Calculations on Si on Al's site next to a vacancy of As in zinc-blende AlAs (F-43m) (charge 0, atom: Si with 3 As at 2.46 Å, part of the defect) with r²SCAN ΔSCF (remark: such values missed their lab check; one k-point can split like atoms by about 0.3 eV; the frozen core may make Si's shifts 10 to 20% too large) yield an initial-state contribution to the Si 2p core-level shift relative to substitutional Si on the Al site in charge state +1 of -1.71 eV.
With PBEsol ΔSCF on HSE06 geometries, we obtain for a Si atom (bonded to 3 Si at 2.35 to 2.37 Å and 1 Ge at 2.39 Å; 3.9 Å from the defect's centre; 7.3 Å into the Si0.75Ge0.25 from the Si0.75Ge0.25/SiO2 interface at the channel's upper face) at a Si vacancy (charge 0; spin moment 2 μB; 7.3 Å into the Si0.75Ge0.25 from the Si0.75Ge0.25/SiO2 interface at the channel's upper face) in a stack of HfO2/SiO2 gate stack on Si0.75Ge0.25(001) biaxially strained to Si (remark: atoms' shifts narrowly missed their lab check; one small model of the interface; the alloy is an ordered stand-in; the frozen core made Si's shifts 12% too large in test molecules) an initial-state component of the Si 2p CLS vs. the same atom in the defect-free cell of -0.10 eV and a final-state (screening) contribution to the Si 2p binding energy shift relative to the same atom in the defect-free structure of -0.06 eV.
With PBEsol ΔSCF on HSE06 geometries, we obtain for a Si atom (bonded to 1 H at 1.44 Å and 3 O at 1.59 to 1.60 Å; bonded to the added H; 1.9 Å into the amorphous SiO2 from the interface) at an N vacancy with added 2 H (charge 0; spin moment 1 μB; 0.3 Å into the amorphous SiO2 from the interface) in a stack of SiO2 on GaN(1-100) (remark: atoms' shifts narrowly missed their lab check; one small model of the interface; atoms move off their sites; a lower structure may be missing; the frozen core made Si's shifts 12% too large in test molecules) a Si 2p initial-state shift with respect to the average binding energy in the interior of the amorphous SiO2 without the defect of -0.39 eV and a final-state shift ΔEFS(Si 2p) vs. the mean line inside a-SiO2 without the defect of -0.50 eV.
Calculations on a Si atom (bonded to 3 Si at 2.32 to 2.36 Å and 1 Ge at 2.39 Å; 3.9 Å from the defect's centre; 6.3 Å into the Si0.75Ge0.25 from the interface) at a Ge vacancy (charge -1; spin moment 1 μB; 6.3 Å into the Si0.75Ge0.25 from the interface) in a stack of SiO2 on Si0.75Ge0.25(001) strained to Si with PBEsol ΔSCF on HSE06 geometries (remark: atoms' shifts narrowly missed their lab check; one small model of the interface; the alloy is an ordered stand-in; the frozen core made Si's shifts 12% too large in test molecules) yield an initial-state component of the Si 2p CLS vs. the same atom in the defect-free cell of -0.48 eV and a final-state (screening) contribution to the Si 2p binding energy shift relative to the same atom in the defect-free structure of -0.03 eV.